H2O/graphene (one molecule, free-standing sheet, one C6 ring missing, 6 rim C replaced by N), dissociated and chemisorbed / r2SCAN+rVV10 (remark: one such state, which may not be the lowest) / COM distance from the sheet midplane 0.01 Å / lateral dist. from CoM to defect center 1.47 Å / Bader charge of the molecule's atoms together 0.55 e / minimum O(molecule)–N(membrane) separation 1.32 Å / minimum H(molecule)–N(membrane) separation 1.03 Å / longest O-H distance between the molecule's formerly bonded atoms 1.708 Å